Compound & Symmetry & Case & Theory & Remark & Result \\
\hline
orthorhombic Cd$_{4}$MgHgSe$_{4}$Te$_{2}$ & Pmm2 & - & r2SCAN+rVV10 & - & calculated smallest direct gap 0.739 eV \\
monoclinic Ti$_{3}$TaNb$_{2}$GeSi$_{2}$ & Cm & - & v2-sregTM & - & density of states within about 0.4 eV of the Fermi level 0.764 states/eV per atom \\
Cd2Be4Se3S3 & P1 & - & HSE & - & calculated band gap 3.56 eV \\
monoclinic Ga$_{6}$PAs$_{5}$ & C2 & +2% strain applied along the [100] axis & r²SCAN & - & volume 22.5 Å³ per atom \\
SrCd3Al2 & P6/mmm & - & GGA-PBEsol & - & energy of formation -0.13 eV per atom \\
Ag2TiWO6 & R3 & on the lattice of Ag2HfWO6 & HSE & - & calculated band gap 3.72 eV \\
monoclinic C$_{5}$FeO$_{5}$ & C2/c & pressurized to 0.5 GPa & HSE06+D3 & - & calculated smallest direct gap 4.895 eV \\
sulvanite-type copper tantalum sulfide & P$\bar{4}$3m & - & GGA-PBEsol & - & volume 20.2 Å³ per atom \\
cubic MoZn$_{6}$ & Fm$\bar{3}$m & - & SCAN+rVV10 & - & calculated band gap 0.00 eV \\
Fe5Pb & Cmmm & - & PET-OMat-S (machine-learned potential) & - & lowest optical phonon at the zone centre (negative if imaginary) 68.64 cm⁻¹ \\
monoclinic Fe$_{2}$S$_{3}$N & Cc & - & HSE & - & net moment 0.17 μB per atom \\
orthorhombic GdCoAl$_{2}$ & Cmmm & - & GGA-PBEsol & - & density of states within about 0.2 eV of the Fermi level 0.736 states/eV per atom; spin polarisation near the Fermi level 1.42 %; largest spin moment on one atom 6.825 μB \\
NaLi2IrH6 & P-3m1 & - & GGA-PBEsol & - & static permittivity 7.6 \\
cubic yttrium monoselenide & F$\bar{4}$3m & - & BLYP & - & density of states within about 0.2 eV of the Fermi level 0.673 states/eV per atom; mean Fermi velocity 4.713 10⁵ m/s; shear modulus (Hill average) 9.22 GPa; Young's modulus (Hill average) 25.93 GPa; energy relative to the rocksalt structure 263.5 meV/atom; Poisson's ratio (Hill average) 0.406 \\
C22H14N2O2S & C2/c & +0.8% biaxial strain in the (100) plane & r2SCAN+D4 & doubtful & mean electron mass 3.99 electron masses \\
tetragonal BaMgCu & P4/nmm & - & GGA-PBEsol & - & volume 28.3 Å³ per atom \\